Simulation summary

low-density non-crystalline InGaZnO4 (mass density 4.75 g/cm³), Zn atom (bonded to 4 O; 2.62 Å from the defect) at an O vacancy (charge 0; the missing O was bonded to 2 Ga and 1 Zn; nearest metals Ga at 2.1 Å, Ga at 2.4 Å, Zn at 2.6 Å, In at 3.6 Å and In at 3.6 Å); r2SCAN (remark: not checked against measurements; a learned potential made the glass; with the core hole its sign may differ); initial-state Zn 1s binding-energy shift (relative to its element's mean in the defect-free film): 0.45 eV; initial-state Zn 1s binding-energy shift (relative to the same atom without the defect): 0.30 eV